Computed values

transition-state theory on PBE0-D3(BJ)//ωB97M-V run on gas-phase reaction MoOBr4 + NH3 → MoOBr3(NH2) + HBr (remark: not checked against measurements; the saddle lies below the separated products; the barrier from the reactants' complex may be much higher) finished: log10 of the rate per molecule in s⁻¹ under 100 Pa of the co-reactant (200 °C) = -1.5, log10 of the rate per molecule in s⁻¹ under 100 Pa of the co-reactant (300 °C) = -0.9, log10 of the rate per molecule in s⁻¹ under 100 Pa of the co-reactant (400 °C) = -0.5
transition-state theory on CCSD(T)//PBE0-D3(BJ) run on gas-phase reaction RuBr3 + SiH4 → RuHBr2 + SiH3Br (remark: not checked against measurements; the program warned about an electronic state; oxidative addition wasn't searched) finished: log10 of the rate per molecule in s⁻¹ under 100 Pa of the co-reactant (200 °C) = 2.3, log10 of the rate per molecule in s⁻¹ under 100 Pa of the co-reactant (300 °C) = 2.4, log10 of the rate per molecule in s⁻¹ under 100 Pa of the co-reactant (400 °C) = 2.5
transition-state theory on CCSD(T)//PBE0-D3(BJ) run on gas-phase reaction TaMe5 + H2S → TaMe4(SH) + CH4 (remark: not checked against measurements; the barrier from the reactants' complex may be much higher) finished: log10 of the rate per molecule in s⁻¹ under 100 Pa of the co-reactant (200 °C) = -1.6, log10 of the rate per molecule in s⁻¹ under 100 Pa of the co-reactant (300 °C) = -1.1, log10 of the rate per molecule in s⁻¹ under 100 Pa of the co-reactant (400 °C) = -0.7
transition-state theory on PBE0-D3(BJ) run on gas-phase reaction Fe(iPr-amd)2 + NH3 → Fe(NH2)(iPr-amd) + HiPr-amd, iPr-amd: N,N'-diisopropylacetamidinato (remark: not checked against measurements; the saddle lies below the separated products; the reactants first form a complex; the barrier from the reactants' complex may be much higher) finished: log10 of the rate per molecule in s⁻¹ under 100 Pa of the co-reactant (200 °C) = 1.4